Crystal; Space group; Functional; Result; measured
W4VTaC3; Cm, no. 8; r2SCAN meta-GGA; atomic volume 12.4 Å³/atom; -
In2TeS2; Cmc21, no. 36; r2SCAN+rVV10; B0 25 GPa; -
Ni5CeSi3; Cmcm, no. 63; r2SCAN meta-GGA; atomic volume 13.7 Å³/atom; -
CoBeB; Pnma; r2SCAN meta-GGA; heat of formation -0.09 eV atom⁻¹; -
zincblende magnesium sulfide; -; DFT (PBE); "density 2.03 g cm⁻³; energy above the convex hull of competing phases 14 meV/atom; E_coh 3.71 eV atom⁻¹"; "MgS (Fm-3m): cohesive energy = 739 kJ/mol (heats of formation); MgS (cubic, Fm-3m): density = 2.68 g/cm³ (298 K)"
PbEu; P4/mmm, no. 123; r2SCAN+rVV10; "shear modulus 26 GPa; E 65 GPa"; -
Mn2O4H; Ima2, no. 46; r2SCAN+U; heat of formation -1.67 eV atom⁻¹; -
MnMg3O4; Pmmn, no. 59; r2SCAN+rVV10; atomic volume 11.3 Å³/atom; -
ThBi2O4F2; I41/amd, no. 141; r2SCAN+rVV10; heat of formation -2.63 eV atom⁻¹; -
CdS2O7 (cadmium disulfate); C2, no. 5; r2SCAN meta-GGA; "density 3.42 g cm⁻³; energy above the convex hull of competing phases 16 meV/atom; E_coh 4.09 eV atom⁻¹"; -
CuMgYP2; P3m1, no. 156; r2SCAN+rVV10; atomic volume 18.7 Å³/atom; -
Cr2Fe4Sr2O11; P1, no. 1; r2SCAN+U; magnetic moment per atom 0.00 μB per atom; -